DFT results

Formula, System, Method, Y 5s component of the MO hosting the attached electron after geometry relaxation of the anion [%], Y 4d component of the MO hosting the attached electron after geometry relaxation of the anion [%], Proportion of the added electron's orbital lying outside the occupied shells of the free atoms at the optimized anion geometry [%], rms radius of the anion orbital holding the extra electron after geometry relaxation [angstrom]
gaseous Y(NMe2)3, name: tris(dimethylamido)yttrium, ωB97M-V//ωB97X-D3(BJ), 41, 19, 33, 2.8